We ran PET-OMat-S (machine-learned potential) on TaVMo2Mn2Ge2 (space group P-4m2) (1 + 1 superlattice) and found that its G_VRH is 58.81 GPa, its Young's modulus (Voigt–Reuss–Hill average) is 159.0 GPa, its Poisson's ratio (Voigt–Reuss–Hill average) is 0.352, its polycrystalline longitudinal sound velocity is 5.123 km/s, its S-wave velocity of the polycrystalline material is 2.448 km/s and its Debye characteristic temperature from elastic data is 337.2 K.

When Hf₂ZrSnS₇Te (space group Cm) (1 + 1 superlattice) is calculated with r²SCAN+D3(BJ), the D_calc is 5.298 g/cm3, the mean NN distance is 2.556 Å, the a is 25.30 Å, the b is 3.650 Å, the lattice parameter c is 6.452 Å and the conventional-cell β is 104.8 degrees.